Simulation summary

crystal  system  theory  remark  Gibbs energy of reaction at 25 °C [kJ/mol]
the aqueous reaction H2O + In(OH)2(PH2)(H2O) → PH3 + In(OH)3(H2O)  undissociated molecules at 1 mol/L in pure water, no explicit solvent  PBE0-D3(BJ)/SMD//B3LYP-D4  checked against only a few measurements  33.1
formation of SiH<sub>2</sub>F(OH) and AsH<sub>3</sub> from HF and SiH<sub>2</sub>(OH)(AsH<sub>2</sub>) in aqueous solution  undissociated species, c = 1 mol/L, pure H2O as implicit solvent only  r2SCAN-D4/SMD//B3LYP-D4  checked against only a few measurements; the continuum hydrates HF too weakly  -114.0